Calculated properties

Calculations on a Ru_Ir center in IrPZr in P31m, no. 157 (1 in 9) with r2SCAN+rVV10 (remark: doubtful: it includes the strain energy of another functional's geometry) yield a ΔE_sub of -0.20 eV.

With r2SCAN, we obtain for a Mg_In center in In₂Ru in P4/mmm, no. 123 (1 in 16) a ΔE_sub of -0.05 eV.

With PET-OMat-S (machine-learned potential), we obtain for a W_Ge center in D019 GeMn₃ (1 in 6) a ΔE_sub of 1.30 eV.

With vdW-DF2, we obtain for Te substituting for Se (6-fold site) in Bi8Se3 in C2/m (1 in 9) a ΔE_sub of 0.40 eV.

With r2SCAN, we obtain for a Mn_Ta center (6-fold site) in C₅SiTa₄Zr₂ in Pm, no. 6 (1 in 8) a ΔE_sub of 2.51 eV.

With r2SCAN+SOC, we obtain for an In_Sb center in Sb₃Y₅ in P6₃/mcm, no. 193 (1 in 12) (remark: doubtful: it includes the strain energy of another functional's geometry) a ΔE_sub of 1.28 eV.

With r2SCAN+D3(BJ), we obtain for N substituting for C (site 4 of 7) in Hf4Zr3C7 in Cm (1 in 21) (remark: doubtful: it includes the strain energy of another functional's geometry) a ΔE_sub of -2.34 eV.

With r2SCAN+D3(BJ)-ATM, we obtain for a Ti_Zr center in AlAu₂Zr₃ in Fd3̄m, no. 227 (1 in 12) a ΔE_sub of 0.41 eV.

With SCAN+rVV10, we obtain for a Cu_Hg center in HgSe in P4₂/mnm, no. 136 (1 in 16) (remark: doubtful: it includes the strain energy of another functional's geometry) a ΔE_sub of 0.44 eV.

With r2SCAN+rVV10, we obtain for a Cl_Se center in SeSn₃Te₂ in P3̄m1, no. 164 (1 in 4) (remark: doubtful: it includes the strain energy of another functional's geometry) a ΔE_sub of 0.10 eV.

Calculations on an In_Cu center in 3R delafossite CuO₂Y (1 in 13) with LDA (remark: doubtful: it includes the strain energy of another functional's geometry) yield a ΔE_sub of 0.30 eV.

With PBEsol, we obtain for vanadium incorporated on the Ta sublattice in M-type GdO₄Ta (1 in 4) a ΔE_sub of 1.89 eV.